DFT results

formula, space group, method, result, measured
Ca3Rh4Sn4, I-43m, r2SCAN, density 6.57 g/cm³; energy above competing phases 19 meV/atom; cohesive energy 4.42 eV/atom; states at Fermi level 0.41 per eV per atom, -
bismuth selenide chloride, #62, r²SCAN+D4, density 5.75 g/cm³; energy above competing phases 18 meV/atom, -
zinc-blende mercury(II) selenide, -, PBEsol, density 8.05 g/cm³; states at Fermi level 0.01 per eV per atom, density 8.27 g/cm³ (zincblende)
ε-HfH2, I4/mmm, r2SCAN, density 11.59 g/cm³; cohesive energy 4.21 eV/atom; states at Fermi level 0.16 per eV per atom, density 11.4 g/cm³
TlCrSe2, #166, r2SCAN, density 7.29 g/cm³; energy above competing phases 8 meV/atom; cohesive energy 3.37 eV/atom; states at Fermi level 0.11 per eV per atom, -
ordered Na1.5Li1.5ScF6, #230, r2SCAN, density 2.78 g/cm³; energy above competing phases -4 meV/atom; cohesive energy 4.90 eV/atom, -
AlRhO3, R3m, r2SCAN, density 6.01 g/cm³; energy above competing phases 0 meV/atom; cohesive energy 5.61 eV/atom, -
Ca2ReH6, #225, r2SCAN, density 4.61 g/cm³; cohesive energy 3.33 eV/atom, -
NbVB4, P6/mmm, r2SCAN, density 6.09 g/cm³; energy above competing phases 12 meV/atom; cohesive energy 6.73 eV/atom; states at Fermi level 0.37 per eV per atom, -
rock-salt strontium monotelluride, #225, r²SCAN+rVV10, density 4.83 g/cm³; energy above competing phases -338 meV/atom; cohesive energy 4.26 eV/atom, "density 4.83 g/cm³ (rock-salt), cohesive energy 660 kJ/mol (heats of formation)"
NaZnScTe3, #63, r²SCAN+rVV10, density 5.10 g/cm³; energy above competing phases 54 meV/atom; cohesive energy 3.49 eV/atom, -
YNiO3, P21/c, r²SCAN+U, density 6.13 g/cm³; energy above competing phases -20 meV/atom, -